When HfTiO4 (I41/a) is calculated with DFT (PBEsol), the calculated density is 7.705 g/cm³, the ⟨dNN⟩ is 1.893 Å, the a-axis lattice constant is 4.924 Å, the unit-cell parameter c is 10.32 Å, the avg. distance from Hf to its 4 NNs is 2.121 Å and the avg. distance from Ti to its 4 NNs is 1.847 Å. Experiment gives HfTiO4 (Pbcn) a density of 7.21 g/cm³.
We ran DFT (r2SCAN) on VTaZrSi6 (#3) and found that its calculated density is 6.245 g/cm³, its ⟨dNN⟩ is 2.540 Å, its a-axis lattice constant is 4.750 Å, its b-axis length is 6.578 Å, its unit-cell parameter c is 4.798 Å and its conventional-cell β is 119.3 degrees.